Simulation summary

r2SCAN+rVV10 run on otherwise H-passivated Si(001)-2×1 surface, reaction Ge2H6(g) → GeH3* + GeH3* (dissociative adsorption) at the two atoms of one dimer (bare Si and bare Si), 2.36 nm² surface cell finished: zero-point correction to the adsorption energy before reaction = 0.01 eV, zero-point correction to the reaction energy (from the separated reactants to the product) = 0.03 eV
CCSD(T)//ωB97X-D3(BJ) run on gaseous SnH3(tBu), name: (tert-butyl)trihydridotin (remark: not checked against measurements) finished: vertical ionization energy = 9.29 eV, adiabatic ionization energy = 8.37 eV
DD-PBE0 on HSE06 geometries run on GaN, Ni_i, charge +2, spin 1, about C3v symmetry, nucleus: Ga with 4 N at 1.84 to 2.06 Å and 1 Ni at 2.29 Å, 2.29 Å from the atom with the most spin, mean of 3 alike finished: quadrupole coupling eQVzz/h of ⁶⁹Ga = -52.1 MHz, net spin on the atom (in its Voronoi cell) = -0.005 electrons
PBEsol ΔSCF on r2SCAN+rVV10 geometries run on bare TiSi2 (001) substrate (C54 phase), Cl atom (bonded to H, and to Ti of the surface) of intact adsorbed HCl, adsorbate coverage of 0.64 per nm² (remark: its lab check passed, but had no case like this; the thin slab distorts; the surface is metastable, as it has a lower form; at best metastable, as a reacted form is lower) finished: core-level Cl 2p3/2 binding energy (from the Fermi level, calibrated to one measured line) = 201.05 eV
transition-state theory on HSE06-D3(BJ)//r2SCAN+rVV10 run on model native oxide of Mo: a-MoO3, 4.1 OH nm⁻², reaction MoOCl4 → MoOCl3* + Cl*, 1.46 nm² supercell, gas pressure 10 Pa (remark: r2SCAN+rVV10 missed its lab check on sticking probabilities; from a constrained structure, not a true saddle; one patch of a glass that a learned potential made; with estimated vibrations) finished: Arrhenius activation energy of the reaction from the adsorbed state (250 °C) = 0.83 eV, log10 of the rate constant of the reaction from the adsorbed state in s⁻¹ (250 °C) = 4.4, log10 of the reverse rate constant in s⁻¹ (250 °C) = 5.5, log10 of the forward rate per site in s⁻¹, ignoring the reverse reaction (250 °C) = -0.1
PBEsol run on (Zn, V)-codoped AlN in the rocksalt structure (8.33% and 4.17% of cation sites, respectively), 0 GPa, Al42Zn4V2N48 quasirandom supercell, single configuration (remark: the same calculation in HSE06 missed its lab check) finished: calculated band gap (counting any defect levels) = 0.28 eV
rev-vdW-DF2 run on MoF6 on Si-terminated tetragonal MoSi2(112) finished: zero-point energy change on adsorption = -0.03 eV, net Bader charge on the adsorbate = -1.61 e, work function change on adsorption (one adsorbate per 1.24 nm²) = 0.95 eV, highest harmonic wavenumber of the adsorbate = 687 cm-1
PBEsol on HSE06 geometries run on structural model 3 of SiO2 on (001)-oriented Si, Si dangling bond (backed by three Si, a centre of the Pb family) (charge -1; 0.7 Å into the Si from the interface; nearest its centre are Si at 0.0 Å, Si at 2.3 Å and Si at 2.3 Å) in a stack (remark: atoms' shifts narrowly missed their lab check; one small model of the interface) finished: initial-state Si 2p binding-energy shift caused by the defect (mean over 3 atoms 4.1 Å from the defect's centre, the lower in value of 2 sorts there) = -0.40 eV, initial-state Si 2p binding-energy shift caused by the defect (one atom 4.1 Å from the defect's centre, the higher in value of 2 sorts there) = -0.36 eV, initial-state O 1s binding-energy shift caused by the defect (one atom 4.2 Å from the defect's centre) = -0.36 eV